Computed values

[r²SCAN+rVV10] EtSH adsorbed on Ru(0001), with a quarter layer of O in hcp hollows (2×2), intact molecule, surface coverage 0.99 nm^-2: shortest bond from adsorbate S to surface Ru = 2.39 Å, shortest hydrogen bond (S-H···O, from the adsorbate's H to the acceptor) = 2.20 Å, largest change in S-C bond length on adsorption = 0.019 Å